CrO3 (chromium trioxide) (space group Ama2), O-site N (site 2 of 3), 16.7% N
functional: vdW-DF-cx+U
total magnetization of the cell: 1 Bohr magnetons
largest atomic spin magnetic moment: 0.639 Bohr magnetons

monoclinic AlNbO4 (space group C2/m), (100) surface, 17.4 Å film
functional: vdW-DF-cx
remark: doubtful: it includes the strain energy of another functional's geometry
surface energy per unit area: 1.63 J/m2

PbSi2Ge3 (space group Cm)
functional: PBE
average volume per atom: 25.3 Å³ per atom

Cu5Pt (space group Cmmm), neutral Pt on the Cu site (site 3 of 3), 36-atom cell
functional: PBEsol
N(E) within ~0.4 eV of E_F: 0.356 states/eV per atom

WSeTe, neutral missing Te atom in a sheet, 36-atom cell
functional: r2SCAN
calculated widest DOS gap near the Fermi level E_F: 1.193 eV
calculated E_gap (HOMO-LUMO): 1.193 eV

Cs2PdI6 (space group I4/mmm), (100) surface, 17.7 Å film
functional: CHGNet 0.3.0+D3(BJ) (machine-learned potential)
surface energy per unit area: 0.19 J/m2

perovskite gadolinium scandate (001), 8.2 Å film
functional: PBEsol
surface energy per unit area: 1.40 J/m2

GeSi3O8 (space group Cmmm)
functional: PBEsol
unit cell dimension a: 5.987 Å
length of lattice vector b: 6.033 Å
lattice parameter c: 5.474 Å

InGa4AlN6 (space group Cm), (010) surface, 4.9 Å film
functional: PBE0@PBE
IP: 6.91 eV

Ti7WC4 (space group R3m), Cl substituting for C (next to 6 Ti), 1 in 8
functional: r2SCAN
substitutional energy: 2.06 eV

Zn2STe (space group R3m), (11-20) surface, 6.1 Å film
functional: HSE06@PBE
IP: 6.06 eV

HfZrO4 (HZO) (space group I-4m2)
functional: HSE06@PBE
calculated band gap: 6.03 eV

PtTe2 (platinum ditelluride), (10-10)-oriented film, about 14 Å thick, with S for the outermost Te
functional: PBE
N(E) within ~0.2 eV of E_F: 0.523 states/eV per atom

1T-PtSe2 (space group P-3m1), sheet, 3 layers
functional: LDA
remark: doubtful
N(E) within ~0.2 eV of E_F: 0.186 states/eV per atom

Pt4GeSi3 (space group Pmn2_1), neutral missing Ge atom, 32-atom cell, from the pure elements
functional: PET-OMat-S (machine-learned potential)
E_form: 0.79 eV

Zr2SiGe (010) (space group P2_1/m), 7.7 Å film
functional: PW91
workfunction: 3.32 eV